Simulation summary

PET-OMAD-S+D3(BJ) (machine-learned potential) gives a sheet of Sn2NBr (+0.8% uniaxial strain in its plane, at right angles to a shortest lattice vector) a ΔE vs. the undeformed cell of 0.250 meV per atom and a uniaxial stress as force per unit width (positive for tension) of 0.438 N/m. DFT (PBE) predicts that cubic CsF3Pb (+2% biaxial strain in the (001) plane, other dimensions held) (remark: doubtful; without LO-TO splitting) has a maximum zone-center phonon frequency (no LO-TO splitting) of 119 1/cm. DFT (PBE) predicts that MgSe (#160) (remark: doubtful; without LO-TO splitting) has a maximum zone-center phonon frequency (no LO-TO splitting) of 318 1/cm. PET-MAD-S 1.6 (machine-learned potential) gives ScB3N4 (P3m1) a volume per atom of 7.8 Å^3/atom. revPBE gives SrZrNi4P4 (C2/m) (remark: doubtful: it includes the strain energy of another functional's geometry) a heat of formation of -0.77 eV/atom. DFT-LDA gives zinc-blende GaN (+1.5% biaxial strain in the (001) plane, other dimensions held) (remark: doubtful: it includes the strain energy of another functional's geometry) a ΔE vs. the undeformed cell of 29.17 meV per atom. DFT-LDA gives AlGa3N3P (#156) a density of electronic states g(E) within roughly 0.2 eV on either side of the Fermi level of 0.054 states/eV per atom. DFT (PBEsol) predicts that InS (#221) has a heat of formation of -0.22 eV/atom. Measurements on InS (Pnnm) find a formation enthalpy of -138.1 kJ/mol, or -0.7157 eV/atom (298.15 K).